| Crystal | Symmetry | Functional | Volume [Å³ per atom] |
|---|---|---|---|
| Ti2NbSn | Cmcm | r2SCAN meta-GGA | 18 |
| CuHg₂BS₄ | I4̄ | r2SCAN meta-GGA | 19 |
| Li₄Ni₃Sn₃Sb₂O₁₆ | Cm | r2SCAN+U | 11 |
| ZnHf2O5 | Cmcm | HSE06 hybrid DFT | 13 |